We ran r2SCAN meta-GGA on diffusion of germanium in bulk copper (remark: this method missed its lab check) and found that its energy of the substitutional Ge above the most stable state of Ge there is 0.00 eV and its energy of the pair of substitutional Ge and a vacancy on Cu sites above the most stable state of Ge there is 0.95 eV. When diffusion of germanium in bulk ruthenium is calculated with DFT (PBEsol) (remark: the same calculation in r2SCAN missed its lab check), the energy of the substitutional Ge above the most stable state of Ge there is 0.00 eV and the energy of the pair of substitutional Ge and a vacancy on Ru sites above the most stable state of Ge there is 2.60 eV.